Relaxed structures from a DFT study of interstitial C at the threading screw (c-type) dislocation in AlN (P63mc)

They can include metastable forms and reference structures, such as a clean host or a free molecule. Learned potentials proposed many of the starting structures, and made any amorphous part.

The defect in the dipole's cell (Al336CN336), relaxed in r2SCAN:
673
Lattice="17.0646 -18.8737 2.4891 20.2065 18.8737 -2.4891 0 0 9.9566" pbc="T T T"
N 26.642 11.694 -1.447
N 17.383 11.666 -1.335
N 23.546 11.712 -1.26
N 15.86 14.314 -1.341
N 20.456 11.702 -1.221
N 18.913 14.41 -1.13
N 22.007 14.414 -1.079
Al 14.235 9.87 -0.998
Al 26.665 9.89 -0.909
Al 15.799 7.215 -0.806
Al 25.088 7.23 -0.773
Al 17.352 9.881 -0.761
Al 15.808 12.532 -0.825
N 20.452 17.117 -0.846
Al 20.446 9.9 -0.661
Al 23.549 9.91 -0.71
Al 25.117 12.587 -0.702
Al 18.893 7.194 -0.637
Al 21.989 7.213 -0.623
Al 18.899 12.592 -0.639
Al 22.004 12.597 -0.597
Al 17.342 15.283 -0.556
Al 17.342 4.503 -0.535
Al 23.541 4.541 -0.507
Al 20.441 4.507 -0.442
Al 20.453 15.288 -0.427
Al 18.903 1.813 -0.197
Al 22.008 1.821 -0.173
Al 25.085 1.917 -0.224
N 4.918 4.511 -0.121
Al 1.806 0.89 0.046
C 27.929 1.277 -0.037
Al 17.323 -0.877 0.125
Al 20.44 -0.874 0.14
Al 4.9 0.886 0.065
Al 32.804 0.901 0.09
Al 35.969 0.885 0.062
N 32.815 4.496 0.101
N 7.982 4.615 0.098
Al 14.13 -0.922 0.211
Al 23.549 -0.857 0.235
Al 7.94 0.928 0.24
N 9.335 2.075 0.169
N 28.124 -2.113 0.398
N 9.597 7.203 0.424
Al 15.774 -3.577 0.507
Al 6.453 3.596 0.472
N 29.678 4.44 0.591
N 11.159 4.5 0.601
N 11.152 9.882 0.586
N 29.802 -4.553 0.749
Al 25.051 -3.655 0.667
Al 26.603 -1.302 0.702
Al 11.062 1.495 0.674
Al 31.297 3.494 0.746
Al 12.672 -3.53 0.82
Al 7.976 6.345 0.821
N 12.707 7.196 0.783
N 28.176 7.183 0.814
Al 9.446 3.768 0.886
N 14.259 9.881 0.903
Al 26.607 -6.353 0.976
N 7.98 -4.48 1.033
Al 29.776 -1.38 1.03
N 12.873 1.956 1.048
N 26.629 9.881 0.991
Al 28.144 -3.799 1.123
N 31.515 -1.98 1.075
N 14.279 4.548 1.116
N 26.572 4.492 1.076
N 15.813 7.202 1.094
N 25.06 7.204 1.124
N 17.36 9.891 1.138
N 15.817 12.575 1.072
Al 11.133 -6.284 1.157
N 9.566 -1.736 1.203
Al 11.115 6.297 1.187
Al 29.765 6.25 1.188
N 20.443 9.902 1.239
N 23.532 9.909 1.19
N 25.091 12.602 1.2
Al 9.571 -8.987 1.277
Al 29.754 -6.341 1.328
N 4.902 -4.466 1.319
N 18.893 7.183 1.263
N 21.978 7.196 1.279
Al 12.672 8.987 1.348
N 18.905 12.61 1.261
N 21.995 12.612 1.303
N 17.36 15.315 1.34
N 27.913 1.612 1.365
N 17.341 4.471 1.364
N 23.516 4.488 1.397
Al 28.219 8.972 1.417
Al 8.017 -6.297 1.523
Al 9.568 -3.618 1.492
N 6.433 -1.769 1.506
Al 28.136 3.576 1.47
N 20.43 4.477 1.459
Al 14.236 11.668 1.499
N 20.454 15.312 1.471
Al 31.351 -3.704 1.634
N 3.352 -1.762 1.635
N 34.41 -1.738 1.555
N 15.769 1.745 1.602
Al 12.701 3.674 1.572
Al 14.234 6.337 1.595
Al 26.645 6.304 1.583
Al 15.79 8.997 1.637
Al 26.653 11.653 1.634
N 18.877 1.769 1.704
N 21.968 1.772 1.731
N 25.001 1.765 1.662
Al 25.098 8.996 1.691
Al 17.349 11.68 1.746
Al 15.798 14.361 1.729
Al 17.332 6.294 1.829
Al 18.893 8.989 1.803
Al 21.995 9.001 1.825
Al 23.553 11.694 1.819
Al 6.47 -3.605 1.891
N 1.802 0.932 1.946
Al 15.769 3.604 1.935
Al 20.437 6.3 1.924
Al 23.541 6.312 1.857
Al 20.447 11.695 1.856
Al 18.892 14.39 1.946
Al 3.358 -3.592 2.045
N 17.313 -0.929 2.021
N 20.439 -0.92 2.042
N 4.904 0.935 1.97
N 35.952 0.941 1.955
N 32.733 1.01 2.027
Al 25.08 3.627 1.988
Al 22.003 14.388 1.998
N 14.104 -0.977 2.132
N 23.562 -0.924 2.143
N 7.945 0.942 2.104
Al 18.877 3.603 2.102
Al 21.98 3.612 2.121
Al 7.888 -0.886 2.207
Al 32.808 -0.901 2.16
Al 10.682 -0.73 2.19
Al 29.307 0.551 2.218
Al 14.134 0.944 2.204
Al 20.445 17.078 2.231
N 18.873 -14.369 2.296
N 18.88 -3.606 2.298
Al 1.799 -0.901 2.334
Al 4.895 -0.906 2.309
Al 35.957 -0.898 2.313
N 15.749 -14.365 2.355
N 15.76 -3.616 2.403
N 21.996 -3.604 2.354
Al 26.416 0.85 2.414
Al 17.314 0.911 2.365
Al 20.42 0.917 2.421
N 10.97 0.988 2.429
N 6.473 3.624 2.378
N 17.319 -11.681 2.484
N 20.43 -11.674 2.478
N 18.878 -8.983 2.523
N 17.324 -6.294 2.503
N 20.436 -6.287 2.477
N 26.642 -1.011 2.455
Al 23.488 0.929 2.464
N 14.198 -11.676 2.639
N 23.525 -11.644 2.617
N 15.769 -8.998 2.613
N 21.983 -8.974 2.579
N 23.546 -6.298 2.605
N 25.095 -3.624 2.568
Al 3.354 1.787 2.643
N 14.212 -6.337 2.683
N 12.644 -3.682 2.726
Al 15.748 -1.767 2.747
Al 18.876 -1.777 2.707
Al 34.39 1.791 2.673
N 9.551 3.693 2.744
N 31.282 3.68 2.667
N 8.022 6.326 2.72
Al 17.317 -15.288 2.82
Al 20.421 -15.292 2.829
N 25.1 -8.994 2.778
Al 21.985 -1.775 2.766
Al 6.435 1.787 2.76
Al 14.208 -15.289 2.941
N 11.069 -11.685 2.932
N 12.641 -8.991 2.851
N 26.649 -6.327 2.875
N 29.766 -1.173 2.942
Al 18.875 -12.594 3.009
Al 17.332 -4.476 2.988
Al 20.43 -4.473 2.965
N 28.19 -3.703 3.007
Al 25.053 -1.81 3.017
Al 9.494 1.846 3.04
Al 4.907 4.487 2.955
Al 15.772 -12.592 3.085
Al 21.969 -12.586 3.078
Al 17.333 -9.896 3.129
Al 20.426 -9.886 3.116
Al 18.882 -7.182 3.088
Al 21.972 -7.179 3.144
N 11.085 -6.301 3.058
Al 23.518 -4.492 3.103
Al 32.883 4.535 3.143
N 11.155 6.274 3.087
N 29.724 6.309 3.087
N 9.531 -8.99 3.176
Al 15.792 -7.204 3.188
N 29.78 -6.314 3.226
Al 14.246 -4.539 3.177
Al 7.976 4.52 3.23
N 12.704 8.969 3.248
Al 12.661 -12.593 3.3
Al 14.227 -9.892 3.289
Al 23.512 -9.873 3.251
Al 25.067 -7.205 3.346
Al 12.734 -1.96 3.318
Al 31.335 1.959 3.251
N 28.187 8.996 3.319
N 7.957 -6.327 3.423
Al 26.597 -4.54 3.423
N 9.427 -3.723 3.362
N 28.029 3.717 3.355
N 14.263 11.667 3.397
Al 26.629 -9.886 3.512
Al 12.678 -7.204 3.455
N 31.342 -3.607 3.525
Al 28.227 -1.898 3.48
N 12.669 3.518 3.47
N 14.246 6.269 3.489
N 26.592 6.351 3.481
Al 9.562 7.188 3.495
N 15.807 8.972 3.534
N 26.634 11.678 3.535
Al 11.117 -9.904 3.575
Al 28.185 -7.204 3.649
Al 29.716 4.513 3.618
N 25.072 9.011 3.589
N 17.37 11.674 3.643
N 15.845 14.361 3.617
Al 11.104 -4.513 3.651
Al 11.072 4.491 3.698
N 17.345 6.267 3.728
N 18.904 8.977 3.701
N 21.99 8.996 3.725
Al 11.12 9.879 3.666
N 23.545 11.711 3.719
Al 9.566 -7.211 3.806
Al 29.746 -4.536 3.837
N 6.431 -3.572 3.8
N 10.971 -1.38 3.792
N 29.58 1.411 3.755
N 15.785 3.56 3.826
N 20.437 6.278 3.822
N 23.52 6.293 3.756
N 20.455 11.698 3.756
N 18.914 14.401 3.848
N 3.342 -3.565 3.945
N 25.039 3.588 3.878
Al 12.66 7.184 3.872
Al 28.21 7.206 3.891
N 22.01 14.413 3.899
N 18.882 3.574 4
N 21.97 3.579 4.019
Al 14.226 9.875 3.981
Al 7.968 -4.594 4.147
N 7.911 -0.868 4.054
N 32.824 -0.831 4.065
N 14.128 0.864 4.119
Al 26.659 9.883 4.073
Al 15.796 12.561 4.141
N 20.468 17.111 4.131
Al 9.292 -2.057 4.193
Al 31.18 -1.793 4.188
N 1.798 -0.871 4.233
N 4.886 -0.872 4.208
N 35.962 -0.866 4.208
N 26.52 0.894 4.243
Al 27.931 2.079 4.244
Al 14.196 4.484 4.168
Al 26.586 4.614 4.175
Al 15.774 7.187 4.171
Al 25.082 7.235 4.206
Al 17.34 9.88 4.215
N 17.314 0.878 4.258
N 20.43 0.886 4.32
Al 12.461 1.764 4.281
Al 18.881 7.191 4.339
Al 20.442 9.897 4.317
Al 23.547 9.91 4.268
Al 18.897 12.586 4.339
Al 25.117 12.589 4.276
Al 4.902 -4.498 4.397
N 23.515 0.893 4.362
Al 17.311 4.494 4.44
Al 21.985 7.209 4.356
Al 22.004 12.596 4.382
Al 17.348 15.273 4.424
N 3.392 1.816 4.542
Al 20.425 4.507 4.535
Al 23.525 4.526 4.473
Al 6.435 -1.806 4.641
N 15.817 -1.821 4.643
N 18.908 -1.804 4.607
Al 34.368 -1.792 4.604
Al 15.709 1.802 4.621
N 34.482 1.852 4.561
Al 20.457 15.284 4.55
N 20.428 -15.256 4.729
N 17.315 -15.25 4.719
Al 3.348 -1.802 4.72
N 22.027 -1.799 4.667
N 6.527 1.811 4.661
N 14.196 -15.234 4.835
Al 18.861 1.813 4.776
Al 21.968 1.829 4.827
Al 25.056 1.857 4.789
N 18.881 -12.57 4.909
N 17.344 -4.501 4.887
N 20.456 -4.488 4.866
N 25.163 -1.792 4.899
N 9.712 1.854 4.898
N 4.946 4.503 4.858
N 15.765 -12.563 4.984
N 21.988 -12.566 4.979
N 17.335 -9.888 5.029
N 20.44 -9.877 5.017
N 18.893 -7.187 4.988
N 22.001 -7.18 5.044
N 23.574 -4.489 5.004
Al 1.829 0.892 5.022
Al 36.011 0.899 5.022
N 32.925 4.647 5.037
Al 17.313 -17.081 5.12
N 23.544 -9.872 5.15
N 15.796 -7.221 5.087
N 14.275 -4.61 5.073
Al 17.355 -0.879 5.094
Al 20.451 -0.874 5.119
Al 4.941 0.883 5.055
Al 32.991 0.935 5.139
N 31.595 2.111 5.089
N 8.063 4.514 5.12
N 12.65 -12.53 5.189
N 14.213 -9.87 5.187
N 25.109 -7.198 5.243
N 12.919 -2.072 5.152
Al 14.312 -0.926 5.237
Al 23.553 -0.855 5.227
Al 8.135 0.922 5.168
N 26.671 -4.511 5.31
Al 15.77 -14.387 5.436
Al 18.874 -14.39 5.374
N 26.663 -9.891 5.41
N 12.653 -7.2 5.357
Al 18.895 -3.572 5.377
Al 21.996 -3.567 5.437
N 28.333 -1.774 5.391
N 9.61 7.193 5.393
N 11.09 -9.881 5.475
N 28.222 -7.206 5.548
Al 15.798 -3.593 5.469
Al 26.704 -0.818 5.477
Al 6.48 3.579 5.467
N 29.722 4.555 5.505
Al 17.333 -11.692 5.562
Al 20.427 -11.685 5.556
Al 18.885 -8.982 5.6
Al 17.344 -6.283 5.577
Al 20.438 -6.271 5.556
N 11.093 -4.498 5.551
Al 11.187 -1.502 5.647
Al 29.881 1.528 5.601
N 11.181 4.497 5.591
N 11.152 9.879 5.565
Al 14.23 -11.673 5.709
Al 23.513 -11.671 5.705
Al 15.796 -9.001 5.692
Al 21.977 -8.974 5.66
N 9.539 -7.195 5.706
Al 23.538 -6.277 5.686
N 29.791 -4.52 5.727
Al 25.099 -3.569 5.663
Al 14.27 -6.348 5.774
Al 9.582 3.522 5.808
Al 31.43 3.833 5.775
Al 8.018 6.29 5.791
N 12.703 7.186 5.769
N 28.174 7.223 5.795
Al 12.676 -8.995 5.927
Al 25.079 -8.99 5.857
Al 12.803 -3.771 5.856
N 14.257 9.875 5.879
Al 11.113 -11.683 6.005
Al 26.635 -6.299 5.952
Al 28.2 -3.579 6.034
N 9.377 -1.957 6.005
N 26.555 4.596 6.046
N 26.636 9.913 5.973
N 15.831 12.549 6.039
Al 11.13 -6.302 6.121
N 7.968 -4.546 6.051
N 31.36 -1.81 6.14
N 28.114 2.018 6.06
N 14.267 4.481 6.051
N 15.806 7.184 6.066
N 25.054 7.24 6.101
N 17.361 9.877 6.113
N 12.689 1.733 6.216
Al 11.113 6.278 6.176
Al 29.776 6.322 6.182
N 18.894 7.181 6.239
N 20.444 9.902 6.217
N 23.531 9.923 6.167
N 18.909 12.603 6.24
N 25.1 12.617 6.175
Al 9.57 -8.992 6.252
Al 29.74 -6.306 6.311
N 4.902 -4.462 6.297
N 17.343 4.475 6.343
N 21.978 7.201 6.255
Al 12.673 8.979 6.325
N 22 12.616 6.281
N 17.37 15.303 6.331
N 20.439 4.478 6.436
N 23.521 4.498 6.37
Al 28.222 9.005 6.403
N 20.464 15.311 6.449
Al 8.011 -6.338 6.525
Al 9.544 -3.68 6.521
Al 31.324 -3.64 6.547
N 34.437 -1.773 6.506
N 6.48 -1.742 6.537
N 15.822 1.774 6.525
Al 12.681 3.614 6.505
Al 28.176 3.78 6.514
Al 14.228 6.294 6.548
Al 14.239 11.663 6.467
N 3.369 -1.76 6.621
Al 26.637 6.364 6.593
Al 15.787 8.984 6.608
Al 26.674 11.694 6.614
N 18.904 1.773 6.677
N 22.017 1.781 6.724
N 25.162 1.8 6.683
Al 25.099 9.024 6.673
Al 17.357 11.662 6.722
Al 15.828 14.308 6.715
Al 29.904 -0.952 6.791
Al 17.333 6.295 6.806
Al 23.544 6.324 6.831
Al 18.896 8.985 6.78
Al 21.998 9.006 6.802
Al 20.453 11.694 6.834
Al 23.56 11.706 6.797
Al 6.476 -3.601 6.87
N 1.84 0.931 6.923
N 4.953 0.936 6.949
N 36.032 0.939 6.925
Al 15.777 3.608 6.912
Al 20.441 6.301 6.901
Al 18.905 14.383 6.927
N 17.35 -17.048 7.016
Al 3.363 -3.591 7.027
N 17.357 -0.927 7
N 20.466 -0.916 7.019
N 33.058 0.931 6.991
Al 25.109 3.669 6.957
Al 22.014 14.391 6.976
N 14.307 -0.943 7.103
N 23.585 -0.901 7.117
Al 32.912 -0.896 7.14
N 8.158 0.98 7.087
Al 18.887 3.607 7.077
Al 21.997 3.621 7.106
Al 8.111 -0.944 7.151
Al 11.581 0.706 7.19
N 30.144 0.81 7.237
Al 14.37 0.883 7.216
Al 20.463 17.078 7.208
N 15.78 -14.351 7.336
N 18.891 -14.367 7.275
N 18.897 -3.603 7.278
N 22.01 -3.592 7.335
Al 1.816 -0.902 7.312
Al 4.932 -0.905 7.292
Al 35.978 -0.9 7.279
Al 17.359 0.914 7.34
Al 26.896 1.194 7.33
N 15.783 -3.618 7.375
N 11.273 -1.01 7.416
N 26.757 -0.784 7.416
Al 20.459 0.922 7.396
Al 23.6 0.952 7.417
N 6.496 3.62 7.362
N 17.334 -11.674 7.462
N 20.444 -11.676 7.457
N 18.888 -8.982 7.501
N 17.336 -6.294 7.478
N 20.446 -6.286 7.456
N 23.551 -11.673 7.601
N 14.231 -11.628 7.609
N 15.782 -8.982 7.592
N 21.996 -8.978 7.559
N 23.558 -6.283 7.585
N 25.129 -3.568 7.555
Al 3.387 1.786 7.618
N 31.335 3.725 7.624
N 14.23 -6.321 7.675
N 12.7 -3.697 7.716
Al 18.906 -1.774 7.689
Al 22.016 -1.76 7.745
Al 6.51 1.769 7.695
Al 34.518 1.794 7.694
Al 31.559 1.872 7.728
N 9.611 3.678 7.713
N 8.036 6.335 7.682
Al 17.336 -15.285 7.8
Al 20.44 -15.292 7.806
N 12.649 -8.973 7.828
N 25.106 -8.996 7.754
N 26.656 -6.323 7.846
Al 15.82 -1.783 7.768
Al 14.234 -15.262 7.909
N 11.088 -11.647 7.911
Al 20.444 -4.47 7.942
N 28.212 -3.666 7.92
Al 25.153 -1.702 7.898
Al 4.92 4.48 7.937
Al 18.886 -12.592 7.988
N 11.09 -6.273 8.023
Al 17.347 -4.48 7.962
Al 12.761 -1.854 8.029
Al 15.786 -12.577 8.058
Al 21.983 -12.595 8.06
Al 17.341 -9.89 8.109
Al 20.434 -9.887 8.094
Al 18.891 -7.181 8.066
Al 21.984 -7.176 8.119
Al 23.545 -4.463 8.067
N 11.16 6.295 8.078
N 29.754 6.318 8.081
Al 23.525 -9.889 8.227
N 9.535 -8.961 8.154
Al 15.805 -7.195 8.175
N 29.774 -6.311 8.21
Al 14.276 -4.521 8.204
Al 8.005 4.533 8.159
Al 32.902 4.531 8.164
N 12.709 8.977 8.225
Al 12.711 -12.508 8.29
Al 14.242 -9.862 8.27
Al 25.074 -7.203 8.316
Al 9.525 1.954 8.294
N 28.12 3.793 8.312
N 28.19 8.996 8.301
Al 12.684 -7.186 8.428
N 7.996 -6.265 8.42
Al 26.622 -4.529 8.356
N 31.398 -3.699 8.437
N 9.578 -3.523 8.418
N 12.823 3.719 8.374
N 14.288 6.323 8.449
N 14.276 11.653 8.368
Al 26.632 -9.896 8.487
Al 28.139 -1.923 8.502
N 26.591 6.348 8.483
Al 9.564 7.19 8.479
N 15.822 8.985 8.509
Al 11.124 -9.872 8.556
Al 28.185 -7.206 8.627
Al 29.741 4.492 8.629
N 25.075 9.017 8.57
Al 11.12 9.87 8.644
Al 11.174 -4.496 8.65
N 29.843 -1.239 8.661
Al 11.145 4.507 8.659
N 17.358 6.275 8.709
N 23.519 6.303 8.73
N 18.911 8.976 8.68
N 21.992 8.999 8.703
Al 9.582 -7.185 8.798
Al 29.76 -4.523 8.794
N 6.46 -3.556 8.761
N 11.288 1.365 8.784
N 15.818 3.573 8.822
N 25.047 3.622 8.846
N 20.445 6.278 8.8
Al 12.678 7.197 8.839
N 3.358 -3.563 8.926
Al 28.219 7.192 8.869
N 32.919 -0.865 9.014
N 18.903 3.574 8.976
N 21.989 3.583 9.003
Al 8.047 -4.484 9.107
N 8.119 -0.862 9.065
N 14.351 0.864 9.063
Al 26.675 4.548 9.13
Al 31.476 -1.993 9.189
Al 9.78 -1.765 9.22
N 1.817 -0.872 9.211
N 4.937 -0.871 9.185
N 35.985 -0.869 9.18
Al 29.781 0.666 9.215
N 17.374 0.879 9.239
Al 12.964 2.049 9.194
Al 14.278 4.589 9.169
N 20.463 0.884 9.294
N 23.585 0.891 9.311
N 26.796 1.262 9.252
Al 4.93 -4.484 9.373
N 3.359 1.817 9.516
Al 6.536 -1.798 9.559
N 18.888 -1.802 9.59
N 22.018 -1.795 9.648
Al 34.419 -1.796 9.607
N 6.445 1.828 9.59
N 31.265 1.815 9.614
N 34.399 1.815 9.595
N 20.444 -15.256 9.706
N 17.333 -15.25 9.702
Al 3.38 -1.798 9.69
N 15.745 -1.806 9.669
Al 15.818 1.808 9.662
N 14.221 -15.239 9.817
N 20.441 -4.487 9.843
N 25.107 -1.842 9.815
N 18.884 -12.568 9.888
N 17.32 -4.492 9.866
N 12.565 -1.856 9.885
N 15.772 -12.556 9.959
N 21.992 -12.572 9.959
N 17.329 -9.877 10.008
N 20.436 -9.879 9.994
N 18.882 -7.182 9.967
N 21.987 -7.188 10.019
N 23.538 -4.516 9.968
Al 17.357 -17.083 10.102
N 23.538 -9.879 10.124
N 15.772 -7.19 10.072
N 14.199 -4.512 10.094
N 12.671 -12.53 10.19
N 14.214 -9.862 10.169
N 25.088 -7.224 10.216
N 12.641 -7.187 10.327
N 26.627 -4.595 10.264
Al 15.784 -14.377 10.409
Al 18.886 -14.388 10.353
N 26.661 -9.893 10.388
Al 18.88 -3.571 10.355
Al 21.98 -3.57 10.41
Al 17.335 -11.685 10.54
Al 20.429 -11.687 10.534
N 11.095 -9.87 10.454
N 28.218 -7.218 10.529
Al 20.429 -6.272 10.533
N 11.073 -4.497 10.543
Al 18.882 -8.979 10.579
Al 21.972 -8.98 10.635
Al 17.333 -6.274 10.56
Al 14.243 -11.666 10.698
Al 23.518 -11.676 10.674
Al 15.788 -8.982 10.673
N 9.542 -7.186 10.695
Al 14.231 -6.292 10.747
Al 23.52 -6.298 10.66
Al 25.07 -9.006 10.833
Al 12.677 -8.98 10.907
Al 11.126 -11.672 10.99
N 17.315 -17.056 12.003
